Calculated properties

MACE-MPA-0 (machine-learned potential) run on MoAs2 in C2/m, uniaxially strained by +3% along [001] finished: total energy per atom referenced to zero strain = 10.87 meV atom⁻¹, uniaxial stress (tension positive) = 6.744 GPa